Computed values

| Crystal | Space group | Case | Method | Remark | Result |
|---|---|---|---|---|---|
| VRh | Cmmm | -3% biaxial strain in the (001) plane | rSCAN | - | density of electronic states g(E) within roughly 0.2 eV on either side of the Fermi level 0.585 states/eV per atom; avg. Fermi velocity vF 2.969 10⁵ m/s |
| InTa₃Bi₅ | P6/mmm, hexagonal | - | WC | doubtful | density of electronic states g(E) within roughly 0.2 eV on either side of the Fermi level 0.541 states/eV per atom |
| Y₂Pt₃PdSn₂ | P3m1, trigonal | - | rev-vdW-DF2 | - | density of electronic states g(E) within roughly 0.2 eV on either side of the Fermi level 0.449 states/eV per atom |
| Pt₄Cu₃ | R3, rhombohedral | uniaxial [11̄00] strain of -1.5% | WC | - | density of electronic states g(E) within roughly 0.2 eV on either side of the Fermi level 0.815 states/eV per atom |
| SrRu₂Ga₂ | I4/mmm, tetragonal | - | WC | - | density of electronic states g(E) within roughly 0.2 eV on either side of the Fermi level 1.075 states/eV per atom |
| Rh₇Au₂ | P3̄1m, trigonal | - | rMS-RPBEl | - | density of electronic states g(E) within roughly 0.2 eV on either side of the Fermi level 1.565 states/eV per atom |
| Ta₇Ru | I4/mmm, tetragonal | - | DFT (PBEsol) | - | density of electronic states g(E) within roughly 0.2 eV on either side of the Fermi level 0.839 states/eV per atom |
| PdNiSn₂ | P4mm, tetragonal | (001) biaxial strain, ε = +4.5% | DFT (PBEsol) | - | density of electronic states g(E) within roughly 0.2 eV on either side of the Fermi level 0.450 states/eV per atom; avg. Fermi velocity vF 5.255 10⁵ m/s; E(ε) − E(0) 41.30 meV per atom; mean biaxial stress (tension positive) 7.692 GPa |
| V₂GaC | P6₃/mmc, hexagonal | - | DFT (PBEsol) | - | density of electronic states g(E) within roughly 0.2 eV on either side of the Fermi level 0.559 states/eV per atom |
| AgSn₂Se₃ | Immm, orthorhombic | (001) biaxial strain, ε = +1% | DFT (PBEsol) | - | density of electronic states g(E) within roughly 0.2 eV on either side of the Fermi level 0.351 states/eV per atom; E(ε) − E(0) 1.324 meV per atom; mean biaxial stress (tension positive) 0.964 GPa |
| Y₃Pd₂In₃ | P6̄2m, hexagonal | - | HSEsol | - | density of electronic states g(E) within roughly 0.2 eV on either side of the Fermi level 0.492 states/eV per atom |
| CaScPd₂As₂ | P3̄m1, trigonal | - | TM | - | density of electronic states g(E) within roughly 0.2 eV on either side of the Fermi level 0.334 states/eV per atom |
| SrRh₄P₃ | P4/mmm, tetragonal | sheared by +2.4% between the [110] and [001] axes | optB88-vdW | - | density of electronic states g(E) within roughly 0.2 eV on either side of the Fermi level 0.357 states/eV per atom |
| CdPt₂Al | P4/mmm, tetragonal | lattice fixed to that of MgPt₂Al | r2SCAN meta-GGA | - | density of electronic states g(E) within roughly 0.2 eV on either side of the Fermi level 0.341 states/eV per atom; avg. Fermi velocity vF 7.013 10⁵ m/s; arithmetic mean of the Voigt and Reuss shear moduli 61.03 GPa; VRH-averaged elastic modulus E 167.9 GPa; elastic stiffness coefficient c11 270.2 GPa; elastic stiffness coefficient c12 201.8 GPa |
| Nb₅W₄ | I4/mmm, tetragonal | (001) biaxial strain, ε = -0.5% | DFT (PBEsol) | - | density of electronic states g(E) within roughly 0.2 eV on either side of the Fermi level 0.747 states/eV per atom; E(ε) − E(0) 1.395 meV per atom; mean biaxial stress (tension positive) -2.058 GPa |
| Cd₃HgS₃Se | P4/mmm, tetragonal | - | LDA+SOC | - | density of electronic states g(E) within roughly 0.2 eV on either side of the Fermi level 0.183 states/eV per atom |